DFT results

formula	symmetry	system	method	remark	magnetic moment [μ_B/atom]
FeAl2	Fmmm	-	PBEsol	-	0.00
Fe1 Ni1 Pt2	P4/mmm	biaxially strained by +1% in the (001) plane	HSE06	-	1.43
Ni1 Pt2 Ru1	Fm-3m	-	PBEsol	-	0.44
TiNi2Si2	P4/mbm	-	LAK	-	0.06
Fe1 Mg2	Cmcm	-	HSE06	-	0.92
Cl3 F1 Rb2 V1	Immm	under uniaxial strain of +2.4% in the [001] direction	r2SCAN+D3(BJ)	not the ground state	0.43
ZrV2S4Se2	P-3m1	-1.5% biaxial strain in the (0001) plane	rVV10+SOC	-	0.22
Mn5 Si1	Cmmm	at a pressure of 6 GPa	PBEsol	-	0.48
Mn1 Pt2	Immm	using the VPt2 cell parameters	r2SCAN	-	1.35
WRuCoNi	Pmmm	+2% biaxial strain in the (001) plane	WC	-	0.16
Ge2 Ni2 Pt1 Ru1	P4mm	-	PBEsol	-	0.03
Co3 Cr1 Mo2 Pt3 Ta3	P-1	-	PBEsol	-	0.06
Cs1 F6 Os1	R-3m	shear strain of +1.2% between the [1-100] and [11-20] directions	PBEsol	-	0.38
Ag1 C4 N4 Ni1	Cmcm	-	rVV10	-	0.10
Ba2 Bi1 O6 Os1	R-3	under uniaxial strain of +1.5% in the [1-100] direction	rev-vdW-DF2	not the ground state	0.30
Ba1 Cr1 O6 Sr1 Ta1	F-43m	-	HSE06	not the ground state	0.30